formula, case, method, remark, result
reaction N2H4* → 2 NH2* on Mo(110) precovered with 1.1 PhEt per nm², "1.75 nm² cell, PhEt: ethylbenzene", harmonic transition-state theory on rev-vdW-DF2, this method missed its lab check on clean surfaces' barriers, "log10 k_f(200 °C) in s⁻¹ 11.0; log10 k_f(300 °C) in s⁻¹ 11.4; log10 k_f(400 °C) in s⁻¹ 11.8; common logarithm of the rate constant of the back reaction in s⁻¹ per site, at 300 °C and unit coverages -13.5"
the reaction (CH3)3CNH2* → CH3C(CH2)(CH3)NH2* + H* on Ru(0001) precovered with 1.9 (EtCp) per nm², 1.59 nm² cell, harmonic transition-state theory on RPBE//rev-vdW-DF2, "may be too fast, as any rise to the separated fragments isn't counted; the reactant is unbound in this method, so this means little", log10 k_f(200 °C) in s⁻¹ 3.8; log10 k_f(300 °C) in s⁻¹ 5.3; log10 k_f(400 °C) in s⁻¹ 6.4